First-principles data

With B3LYP, we obtain for Al4As3P (space group P-43m) (remark: doubtful: it includes the strain energy of another functional's geometry) an E<sub>mix</sub> (ref. AlAs and AlP, both F-43m) of 6.177 meV/atom.